- CoSi$_{2}$ in C2/m: RPA@r2SCAN (remark: doubtful: it includes the strain energy of another functional's geometry) formation energy from the elements -0.19 eV/atom; vs experimental value: CoSi2 (Fm-3m): formation enthalpy -24.6 kcal/mol (298 K)